| crystal | case | functional | remark | result |
|---|---|---|---|---|
| amorphous oxide with a metal composition of In:Ga:Zn = 1:3:6 | Zn atom (bonded to 4 O; 3.52 Å from the defect) at an O vacancy holding one H (charge +1; as H on metal; the missing O was bonded to 1 Ga and 3 Zn; nearest metals Zn at 1.7 Å, Zn at 2.1 Å, Ga at 2.7 Å, Zn at 2.7 Å and Ga at 3.5 Å) | r2SCAN | such values missed their lab check; a learned potential made the glass | quadrupole coupling C_Q of ⁶⁷Zn 19.9 MHz; field-gradient asymmetry η 0.79 |
| amorphous In-Zn-O with In:Zn = 1:5 | Zn atom (bonded to 4 O; 3.84 Å from the defect) (the lower in coupling of 2 such) at interstitial H (charge -1; as a hydroxyl; nearest metals Zn at 2.0 Å, Zn at 2.3 Å, Zn at 2.5 Å, Zn at 2.5 Å and Zn at 2.8 Å) | LAK on r²SCAN geometries | such values missed their lab check; a learned potential made the glass; it may ionize in a larger cell; metals trap two of the electrons, and in HSE06 such forms are almost never as stable as charge +1 | quadrupole coupling C_Q of ⁶⁷Zn 14.0 MHz |
| amorphous Ga-Zn-O with Ga:Zn = 1:5 | Zn atom (bonded to 4 O; 3.14 Å from the defect) at interstitial H (charge +1; as a hydroxyl; nearest metals Zn at 2.3 Å, Zn at 2.4 Å, Zn at 2.4 Å, Ga at 2.6 Å and Zn at 3.1 Å) | r2SCAN | such values missed their lab check; a learned potential made the glass; includes a lasting rearrangement of the glass; the sign means little, as η is near 1 | quadrupole coupling C_Q of ⁶⁷Zn 17.7 MHz; field-gradient asymmetry η 0.99 |
| amorphous In-Zn-O with In:Zn = 1:3 | Zn atom (bonded to 4 O at 1.94 to 2.07 Å) (the higher in coupling of 2 such), quenched, defect-free, sample ID 5 | r2SCAN | such values missed their lab check; a learned potential made the glass | quadrupole coupling C_Q of ⁶⁷Zn 28.9 MHz; field-gradient asymmetry η 0.72 |
| amorphous Ga-Zn oxide (Ga:Zn = 1:2) | Zn atom (bonded to 4 O; 3.60 Å from the defect) at an O vacancy with one H 3.9 Å away (charge -1; as H on metal; the missing O was bonded to 1 Ga and 3 Zn; the metals nearest to the vacant site are Zn at 1.5 Å, Zn at 1.6 Å, Zn at 1.8 Å, Zn at 2.0 Å and Zn at 3.3 Å) | LAK on r²SCAN geometries | such values missed their lab check; a learned potential made the glass; metals trap two of the electrons, and in HSE06 such forms are almost never as stable as charge +1 | quadrupole coupling C_Q of ⁶⁷Zn -22.4 MHz |